First-principles data

* aminated monoclinic HfO2(001) with 3.8 × 10¹⁴ cm⁻² bridging NH2 and 3.8 × 10¹⁴ cm⁻² bridging OH, surface Hf atom (bonded to 5 O, and to O of the adsorbate; 1.4 Å below the adsorbate-free surface's top heavy atom) beside reacted W(CO)6 (turned into C6H2NO6W (with NH2 from the slab, on Hf)), coverage 0.95 per nm²: PBEsol ΔSCF on r2SCAN+rVV10 geometries (remark: its lab check passed, but had no case like this; the surface is metastable, as it has a lower form; its calibration, in a metal, may not carry over; other products may be lower; less sure for a transition metal in a compound) Hf 4f7/2 core-level binding energy (CLBE, from the surface's pre-adsorption vacuum level, aligned to one measured peak) 20.36 eV